At the r²SCAN level, AuInSc [P6̄2m] shows a shear modulus of 55 GPa and a Young's modulus of 140 GPa.
According to r²SCAN, Re2NiBe2Si [Cmcm] (no spin) has a shear modulus of 177 GPa and a Young's modulus of 440 GPa.